First-principles data

compound & symmetry & method & result \\
\hline
RbCrIO6 & C2 & DFT (r2SCAN) & mean Bader charge (Rb) 0.92 e; mean Bader charge (Cr) 2.06 e; mean Bader charge (I) 3.56 e; mean Bader charge (O) -1.09 e \\
Cu3Zn2Al8 & Cmmm & DFT (r2SCAN) & mean Bader charge (Cu) -2.00 e; mean Bader charge (Zn) -2.32 e; mean Bader charge (Al) 1.33 e \\
WCrNi14 & P4/mmm & DFT (r2SCAN) & mean Bader charge (W) 0.81 e; mean Bader charge (Cr) 0.90 e; mean Bader charge (Ni) -0.12 e \\
Ti3GaC & C2/m & DFT (r2SCAN) & mean Bader charge (Ti) 1.15 e; mean Bader charge (Ga) -1.30 e; mean Bader charge (C) -2.14 e \\
Ba2CaCr2O6 & I4/mmm & r2SCAN+U & mean Bader charge (Ba) 1.52 e; mean Bader charge (Ca) 1.59 e; mean Bader charge (Cr) 1.76 e; mean Bader charge (O) -1.36 e \\
Ca3AgZn & P2_1/m & DFT (r2SCAN) & mean Bader charge (Ca) 1.25 e; mean Bader charge (Ag) -2.39 e; mean Bader charge (Zn) -1.37 e \\
Sc5HfIn6 & Immm & DFT (r2SCAN) & mean Bader charge (Sc) 1.25 e; mean Bader charge (Hf) 0.69 e; mean Bader charge (In) -1.16 e \\
HfTiO4 & I4_1md & DFT (r2SCAN) & mean Bader charge (Hf) 2.74 e; mean Bader charge (Ti) 2.39 e; mean Bader charge (O) -1.28 e \\
Zr3RhC & Cmcm & DFT (r2SCAN) & mean Bader charge (Zr) 1.45 e; mean Bader charge (Rh) -2.17 e; mean Bader charge (C) -2.19 e \\
Sc5Si2Te2 & Cmce & DFT (r2SCAN) & mean Bader charge (Sc) 1.43 e; mean Bader charge (Si) -2.06 e; mean Bader charge (Te) -1.52 e \\
RbTlS & P3m1 & r2SCAN+rVV10 & mean Bader charge (Rb) 0.76 e; mean Bader charge (Tl) 0.34 e; mean Bader charge (S) -1.10 e \\
Tl2TiS4 & Pbca & r2SCAN+rVV10 & mean Bader charge (Tl) 0.66 e; mean Bader charge (Ti) 1.83 e; mean Bader charge (S) -0.79 e \\